Computed values

r²SCAN+rVV10 run on NiBi6Br (Cm, monoclinic) finished: rms electron velocity at the Fermi level = 4.88 10⁵ m/s, smallest principal plasma frequency = 0.94 eV, ρλ product = 49.4 10⁻¹⁶ Ω m², resistivity times electron mean free path along the axis where the product is smallest = 19.7 10⁻¹⁶ Ω m², product of bulk resistivity and mean free path along the least favourable axis = 244.7 10⁻¹⁶ Ω m², maximum plasma energy ħω_p = 3.59 eV
r2SCAN run on D0a TaNi3 finished: rms electron velocity at the Fermi level = 3.17 10⁵ m/s, plasma frequency anisotropy ωp,max/ωp,min = 1.46